DFT results

1. [Ce(SO$_{4}$)(H$_{2}$O)$_{7}$]+ (solvent: water), dodecahedral, doublet, ligand bound by 1 sulfuryl O; ligand, in any protonation state: sulfate: ωB97M-V/SMD//B3LYP-D4 with no outer waters HOMO level -9.058 eV, E$_{LUMO}$ (possibly a diffuse state) 0.279 eV, ΔG$_{solv}$ (implicit solvent) -716.4 kJ mol⁻¹, dipole moment about the center of mass 36.98 D
2. amorphous InGaZnO4 (cooled at 3 K/ps), O atom (bonded to 2 In and 1 Zn; 3.19 Å from the defect) at interstitial H (charge -1; as H on metal; nearest metals Zn at 1.6 Å, In at 1.8 Å, In at 3.4 Å, In at 3.4 Å and Zn at 3.4 Å): DFT-r2SCAN (remark: not checked against measurements; a learned potential made the glass; usually not the lowest form at this charge; includes a lasting rearrangement of the glass; without the cell's charged background, about 0.2 eV higher per unit of positive charge; with the core hole its sign may differ) initial-state ΔBE(O 1s) vs. the O mean in the defect-free film -0.58 eV, initial-state O 1s core-level shift (CLS) from the same atom's binding energy in the pristine structure 0.22 eV
3. amorphous WO3 with 4.1 OH per nm² (a model of tungsten's native oxide), reaction Mo(C6H6)2 → C12H11Mo* + H* (by C-H scission), 1.46 nm² cell: HSE06-D3(BJ)//r2SCAN+rVV10 (remark: r2SCAN+rVV10 missed its lab check on barriers; a higher saddle may lie on the way; a lower path may exist; a structure isn't fully relaxed; its electronic state is in doubt; one patch of a glass that a learned potential made; the path was followed in a higher electronic state) apparent barrier (transition state vs. separated reactants) 0.33 eV
4. Si$_{2}$H$_{6}$ adsorption complex on O-terminated TiN(111), with the O overlayer continuing the N sublattice at 1 ML and one third of its atoms bonded to H, associative (non-dissociative) adsorption at 1.08 nm⁻²: r2SCAN+rVV10 (remark: an idealized termination) change in work function on adsorption (ΔΦ) 0.14 eV
5. gas-phase reaction Ba(thd)2 → Ba(thd) + thd, thd: 2,2,6,6-tetramethyl-3,5-heptanedionato: r2SCAN-D4//PBE0-D3(BJ) (remark: not checked against measurements) reaction enthalpy for bond cleavage at 298 K 466.3 kJ mol⁻¹
6. La$_{3}$Ni$_{2}$B$_{2}$N$_{3}$ in I4/mmm, crystal structure from r2SCAN: r2SCAN + Boltzmann transport with a constant mean free path (remark: this method missed its lab check; so anisotropic that a polycrystal's value can lie far from the mean) n$_{H}$(295 K) from the magnitude of the mean Hall coefficient 1.92 ×10²² cm⁻³, Hall mobility per nm of mean free path at 295 K 2.20 cm2/V·s
7. (110) surface of molybdenum with a 2×1 superstructure of oxygen in threefold hollows at half-monolayer coverage, intact adsorbed SiMe2(NMe2)2, coverage = 0.89/nm2: r2SCAN on r2SCAN+rVV10 geometries work function Φ of the adsorbate/substrate system 3.94 eV
8. clean Si(100)-p(2×2) with buckled dimers, Cl atom (in BCl2; bonded to B; one of 2 alike) of reacted BCl3 (split into BCl2 (on Si) and Cl (on Si)), coverage = 0.85/nm2: HSE06 ΔSCF on r2SCAN+rVV10 geometries (remark: its lab check passed, but had no case like this; other products may be lower) Cl 2p3/2 XPS peak position on a binding-energy scale zeroed at the adsorbate-free surface's vacuum level and calibrated with one measured line 205.04 eV
9. clean CoSi$_{2}$(111) with the surface stacking sequence Si/Co/Si, C atom (bonded to 3 C and Pt) of intact adsorbed Pt(MeCp)Me3, coverage = 0.91/nm2: RPBE ΔSCF on r2SCAN+rVV10 geometries (remark: not checked against measurements) core-level C 1s binding-energy shift (relative to C bonded to 3 C and Pt in gaseous Pt(MeCp)Me3, after adding the adsorbate-free surface's work function) -0.33 eV
10. fcc Cu, He$_{i}$ defect, most stable configuration on the diffusion path: DFT-r2SCAN (remark: the same calculation in PBEsol missed its lab check) isotropic elastic dipole (positive for lattice expansion) 10.9 eV
11. F solute at the fcc Rh Σ5 (001) twist boundary, 1.38 solutes per nm² of boundary: RPBE (remark: the same calculation in r2SCAN missed its lab check) segregation energy at the most stable site, relative to the most stable site in bulk Rh (negative = bound) -1.26 eV
12. wurtzite CdSe in P6$_{3}$mc, W$_{i}$ defect: DD-RSH-CAM (remark: this charge state isn't settled) shortest W–Se bond length, q = +3 2.69 angstrom, shortest W–Se bond length, q = +2 2.68 angstrom